Simulation summary

NbP (I41md), free-standing 1.09 nm thick (112) film, 10 atomic layers, unlike faces with the top one Nb-terminated, with 3.4 F atoms/nm² adsorbed in an ordered layer on the top face, 300 K, current along [1-10] by RPBE on rescaled r2SCAN geometries (remark: not checked against measurements; functionals differ widely on its moments) => width-normalized ballistic conductance 3.08 G₀/nm, Sharvin conductance per unit area 0.217 ×10¹⁵ S/m², area-normalized ballistic conductance relative to bulk 3.17, conductivity relative to bulk at the same constant relaxation time 1.34, relative contribution of the majority spin channel to the total ballistic conductance 55 %, G$_{bal}$/G$_{bal}$,clean along the same crystal direction 0.870
tantalum nitride (TaN) (Fm$\bar{3}$m, No. 225), unsupported (100) film with a thickness of 0.44 nm, made, 2-layer slab at 300 K, current in the [011] direction by PBEsol on rescaled r2SCAN geometries (remark: not checked against measurements) => width-normalised ballistic conductance for a chemical potential shift of -0.2 eV 9.72 G₀/nm, width-normalised ballistic conductance for a chemical potential shift of -0.1 eV 10.0 G₀/nm, width-normalised ballistic conductance for a chemical potential shift of +0.1 eV 10.7 G₀/nm, width-normalised ballistic conductance for a chemical potential shift of +0.2 eV 10.9 G₀/nm
molybdenum phosphide (MoP) (P$\bar{6}$m2, No. 187), unsupported (10$\bar{1}$0) film with a thickness of 1.12 nm, made, asymmetric slab of 8 atomic layers, ordered O adlayer of 9.7 atoms/nm² on the P-terminated top surface, T = 300 K, transport along [1$\bar{2}$10] by DFT-r2SCAN (remark: not checked against measurements) => width-normalised ballistic conductance for a chemical potential shift of -0.2 eV 6.72 G₀/nm, width-normalised ballistic conductance for a chemical potential shift of -0.1 eV 6.91 G₀/nm, width-normalised ballistic conductance for a chemical potential shift of +0.1 eV 7.04 G₀/nm, width-normalised ballistic conductance for a chemical potential shift of +0.2 eV 7.01 G₀/nm
OsAl intermetallic (Pm$\bar{3}$m, No. 221), unsupported (110) film with a thickness of 0.42 nm, made, 2-layer slab at 300 K, current in the [1$\bar{1}$0] direction by DFT-r2SCAN (remark: not checked against measurements) => width-normalized ballistic conductance 7.13 G₀/nm, Sharvin conductance per unit area 1.30 ×10¹⁵ S/m², area-normalized ballistic conductance relative to bulk 0.960, conductivity relative to bulk at the same constant relaxation time 0.553
Mo3Al (Pm-3n), free-standing 0.61 nm thick (110) film, 7 atomic layers, both faces Mo-terminated and cut 0.87 Å above the next Al layer, 300 K, current along [001] by RPBE on rescaled r2SCAN geometries (remark: not checked against measurements; functionals differ widely on its moments) => width-normalized ballistic conductance 7.86 G₀/nm, Sharvin conductance per unit area 0.986 ×10¹⁵ S/m², area-normalized ballistic conductance relative to bulk 1.75, conductivity relative to bulk at the same constant relaxation time 1.30, relative contribution of the majority spin channel to the total ballistic conductance 53 %
Ti (P6$_{3}$/mmc, No. 194), unsupported (0001) film with a thickness of 3.94 nm, made, 17-layer slab at 300 K, current in the [1$\bar{1}$00] direction by DFT-r2SCAN (remark: not checked against measurements; magnetic here, unlike the bulk, perhaps spuriously; functionals differ widely on its moments) => width-normalized ballistic conductance 29.0 G₀/nm, Sharvin conductance per unit area 0.570 ×10¹⁵ S/m², area-normalized ballistic conductance relative to bulk 0.959, conductivity relative to bulk at the same constant relaxation time 0.889, relative contribution of the majority spin channel to the total ballistic conductance 53 %
osmium silicide (OsSi) (Pm$\bar{3}$m, No. 221), unsupported (111) film with a thickness of 0.42 nm, made, thickness 5 atomic layers, two Si-terminated surfaces, T = 300 K, I ∥ [10$\bar{1}$] by PBEsol on rescaled r2SCAN geometries (remark: not checked against measurements) => width-normalised ballistic conductance for a chemical potential shift of -0.2 eV 3.25 G₀/nm, width-normalised ballistic conductance for a chemical potential shift of -0.1 eV 3.64 G₀/nm, width-normalised ballistic conductance for a chemical potential shift of +0.1 eV 3.90 G₀/nm, width-normalised ballistic conductance for a chemical potential shift of +0.2 eV 3.41 G₀/nm
RuAl (Pm-3m), free-standing 1.12 nm thick (111) film, 13 atomic layers, both faces Al-terminated, with 6.5 O atoms/nm² adsorbed in an ordered layer on the top face, 300 K, current along [1-21] by DFT-r2SCAN (remark: not checked against measurements) => width-normalized ballistic conductance 7.98 G₀/nm, Sharvin conductance per unit area 0.552 ×10¹⁵ S/m², area-normalized ballistic conductance relative to bulk 0.404, conductivity relative to bulk at the same constant relaxation time 0.152, G$_{bal}$/G$_{bal}$,clean along the same crystal direction 0.787
vanadium silicide (VSi$_{2}$) (P6$_{2}$22, No. 180), unsupported (10$\bar{1}$0) film with a thickness of 1.13 nm, made, 17-layer slab, Si-terminated on both sides, outermost Si–Si interlayer spacing 0.64 Å before relaxation, transport along [1$\bar{2}$10] at 300 K by RPBE on rescaled r2SCAN geometries (remark: not checked against measurements; functionals differ widely on its moments) => width-normalised ballistic conductance for a chemical potential shift of -0.2 eV 4.58 G₀/nm, width-normalised ballistic conductance for a chemical potential shift of -0.1 eV 4.27 G₀/nm, width-normalised ballistic conductance for a chemical potential shift of +0.1 eV 4.40 G₀/nm, width-normalised ballistic conductance for a chemical potential shift of +0.2 eV 4.72 G₀/nm
zirconium silicide (ZrSi$_{2}$) (Cmcm, No. 63), unsupported (010) film with a thickness of 2.48 nm, made, slab of 16 atomic planes cleaved to leave Si 2.14 Å above the underlying Zr plane on each face, conduction along [100] at 300 K by PBEsol + non-self-consistent spin-orbit coupling on rescaled r2SCAN geometries (remark: not checked against measurements) => width-normalized ballistic conductance 12.3 G₀/nm, Sharvin conductance per unit area 0.387 ×10¹⁵ S/m², area-normalized ballistic conductance relative to bulk 1.14, conductivity relative to bulk at the same constant relaxation time 0.905
Al3Zr (I4/mmm), free-standing 5.38 nm thick (001) film, D023 structure, 37 atomic layers, both faces Al-terminated and cut 2.14 Å above the next Al/Zr layer, 300 K, current along [010] by PBEsol on rescaled r2SCAN geometries (remark: not checked against measurements) => width-normalised ballistic conductance for a chemical potential shift of -0.2 eV 28.2 G₀/nm, width-normalised ballistic conductance for a chemical potential shift of -0.1 eV 29.8 G₀/nm, width-normalised ballistic conductance for a chemical potential shift of +0.1 eV 31.8 G₀/nm, width-normalised ballistic conductance for a chemical potential shift of +0.2 eV 32.5 G₀/nm
niobium silicide (NbSi$_{2}$) (P6$_{2}$22, No. 180), unsupported (0001) film with a thickness of 1.1 nm, made, 5-layer slab at 300 K, current in the [11$\bar{2}$0] direction by DFT-r2SCAN (remark: not checked against measurements) => width-normalised ballistic conductance for a chemical potential shift of -0.2 eV 7.48 G₀/nm, width-normalised ballistic conductance for a chemical potential shift of -0.1 eV 7.81 G₀/nm, width-normalised ballistic conductance for a chemical potential shift of +0.1 eV 6.75 G₀/nm, width-normalised ballistic conductance for a chemical potential shift of +0.2 eV 6.59 G₀/nm
AuAl$_{2}$ intermetallic (Fm$\bar{3}$m, No. 225), unsupported (111) film with a thickness of 3.12 nm, made, slab of 27 atomic planes cleaved to leave Al 0.87 Å above the underlying Au plane on each face, conduction along [10$\bar{1}$] at 300 K by RPBE on rescaled r2SCAN geometries (remark: not checked against measurements) => width-normalised ballistic conductance for a chemical potential shift of -0.2 eV 23.3 G₀/nm, width-normalised ballistic conductance for a chemical potential shift of -0.1 eV 22.2 G₀/nm, width-normalised ballistic conductance for a chemical potential shift of +0.1 eV 21.8 G₀/nm, width-normalised ballistic conductance for a chemical potential shift of +0.2 eV 21.6 G₀/nm
Ni (Fm$\bar{3}$m, No. 225), unsupported (110) film with a thickness of 0.49 nm, made, 4-layer slab at 300 K, current in the [1$\bar{1}$0] direction by DFT-PBEsol (remark: not checked against measurements) => width-normalized ballistic conductance 10.4 G₀/nm, Sharvin conductance per unit area 1.64 ×10¹⁵ S/m², area-normalized ballistic conductance relative to bulk 0.861, conductivity relative to bulk at the same constant relaxation time 0.831, relative contribution of the majority spin channel to the total ballistic conductance 33 %
TiSi2 (Fddd), free-standing 1.24 nm thick (111) film, with a the shortest axis and c the longest, 20 atomic layers, both faces Si-terminated and cut 0.28 Å above the next Si layer, with 4.4 F atoms/nm² adsorbed in an ordered layer on the top face, 300 K, current along [1-10] by RPBE on rescaled r2SCAN geometries (remark: not checked against measurements) => width-normalised ballistic conductance for a chemical potential shift of -0.2 eV 7.00 G₀/nm, width-normalised ballistic conductance for a chemical potential shift of -0.1 eV 6.97 G₀/nm, width-normalised ballistic conductance for a chemical potential shift of +0.1 eV 6.21 G₀/nm, width-normalised ballistic conductance for a chemical potential shift of +0.2 eV 5.74 G₀/nm
tantalum nitride (Ta$_{2}$N) (P$\bar{3}$m1, No. 164), unsupported (0001) film with a thickness of 0.98 nm, made, slab of 6 atomic planes cleaved to leave Ta 1.26 Å above the underlying N plane on each face, conduction along [11$\bar{2}$0] at 300 K by PBEsol + non-self-consistent spin-orbit coupling on rescaled r2SCAN geometries (remark: not checked against measurements) => width-normalized ballistic conductance 7.92 G₀/nm, Sharvin conductance per unit area 0.629 ×10¹⁵ S/m², area-normalized ballistic conductance relative to bulk 0.961, conductivity relative to bulk at the same constant relaxation time 0.729
Ru$_{2}$Al$_{3}$ intermetallic (I4/mmm, No. 139), unsupported (101) film with a thickness of 1.86 nm, made, 31-layer slab, Al-terminated on both sides, outermost Al–Al interlayer spacing 0.58 Å before relaxation, transport along [010] at 300 K by RPBE on rescaled r2SCAN geometries (remark: not checked against measurements) => width-normalised ballistic conductance for a chemical potential shift of -0.2 eV 11.9 G₀/nm, width-normalised ballistic conductance for a chemical potential shift of -0.1 eV 14.3 G₀/nm, width-normalised ballistic conductance for a chemical potential shift of +0.1 eV 10.9 G₀/nm, width-normalised ballistic conductance for a chemical potential shift of +0.2 eV 9.54 G₀/nm
Pt (Fm$\bar{3}$m, No. 225), unsupported (111) film with a thickness of 1.13 nm, made, slab of 5 atomic layers, ordered Cl adlayer (7.5 atoms/nm²) on the top surface, 300 K, transport along [10$\bar{1}$] by DFT-PBEsol (remark: not checked against measurements; the adsorbed atoms are so close that they probably repel and overlap) => width-normalized ballistic conductance 21.3 G₀/nm, Sharvin conductance per unit area 1.46 ×10¹⁵ S/m², area-normalized ballistic conductance relative to bulk 0.682, conductivity relative to bulk at the same constant relaxation time 0.404, G$_{bal}$/G$_{bal}$,clean along the same crystal direction 0.749
Os (P6$_{3}$/mmc, No. 194), unsupported (0001) film with a thickness of 1.08 nm, made, slab of 5 atomic layers, ordered N adlayer (7.7 atoms/nm²) on the top surface, 300 K, transport along [1$\bar{1}$00] by PBEsol on rescaled r2SCAN geometries (remark: not checked against measurements) => width-normalised ballistic conductance for a chemical potential shift of -0.2 eV 15.5 G₀/nm, width-normalised ballistic conductance for a chemical potential shift of -0.1 eV 16.4 G₀/nm, width-normalised ballistic conductance for a chemical potential shift of +0.1 eV 17.1 G₀/nm, width-normalised ballistic conductance for a chemical potential shift of +0.2 eV 16.7 G₀/nm
PtAl (P213), free-standing 0.73 nm thick (100) film, 6 atomic layers, both faces Al/Pt-terminated and cut 0.92 Å above the next Al/Pt layer, with 4.2 F atoms/nm² adsorbed in an ordered layer on the top face, 300 K, current along the more conductive in-plane <100> axis by PBEsol + non-self-consistent spin-orbit coupling on rescaled r2SCAN geometries (remark: not checked against measurements) => width-normalized ballistic conductance 3.37 G₀/nm, Sharvin conductance per unit area 0.357 ×10¹⁵ S/m², area-normalized ballistic conductance relative to bulk 1.81, conductivity relative to bulk at the same constant relaxation time 1.66, G$_{bal}$/G$_{bal}$,clean along the same crystal direction 0.821
hafnium nitride (HfN) (Fm$\bar{3}$m, No. 225), unsupported (111) film with a thickness of 0.39 nm, made, thickness 3 atomic layers, two Hf-terminated surfaces, T = 300 K, I ∥ [1$\bar{2}$1] by PBEsol on rescaled r2SCAN geometries (remark: not checked against measurements) => width-normalised ballistic conductance for a chemical potential shift of -0.2 eV 8.51 G₀/nm, width-normalised ballistic conductance for a chemical potential shift of -0.1 eV 7.67 G₀/nm, width-normalised ballistic conductance for a chemical potential shift of +0.1 eV 6.58 G₀/nm, width-normalised ballistic conductance for a chemical potential shift of +0.2 eV 5.41 G₀/nm
Pd$_{2}$Al$_{3}$ intermetallic (P$\bar{3}$m1, No. 164), unsupported (11$\bar{2}$0) film with a thickness of 1.05 nm, made, 5-layer slab at 300 K, current in the [0001] direction by DFT-r2SCAN (remark: not checked against measurements) => width-normalized ballistic conductance 6.18 G₀/nm, Sharvin conductance per unit area 0.454 ×10¹⁵ S/m², area-normalized ballistic conductance relative to bulk 1.04, conductivity relative to bulk at the same constant relaxation time 0.820
tantalum carbide (TaC) (Fm$\bar{3}$m, No. 225), unsupported (111) film with a thickness of 1.93 nm, made, thickness 15 atomic layers, two Ta-terminated surfaces, T = 300 K, I ∥ [1$\bar{2}$1] by PBEsol on rescaled r2SCAN geometries (remark: not checked against measurements) => width-normalized ballistic conductance 13.9 G₀/nm, Sharvin conductance per unit area 0.558 ×10¹⁵ S/m², area-normalized ballistic conductance relative to bulk 0.500, conductivity relative to bulk at the same constant relaxation time 0.274
Au (Fm$\bar{3}$m, No. 225), unsupported (111) film with a thickness of 0.71 nm, made, slab of 3 atomic layers, ordered Cl adlayer (6.8 atoms/nm²) on the top surface, 300 K, transport along [1$\bar{2}$1] by PBEsol on rescaled r2SCAN geometries (remark: not checked against measurements; the adsorbed atoms are so close that they probably repel and overlap) => width-normalised ballistic conductance for a chemical potential shift of -0.2 eV 7.44 G₀/nm, width-normalised ballistic conductance for a chemical potential shift of -0.1 eV 7.87 G₀/nm, width-normalised ballistic conductance for a chemical potential shift of +0.1 eV 6.89 G₀/nm, width-normalised ballistic conductance for a chemical potential shift of +0.2 eV 6.71 G₀/nm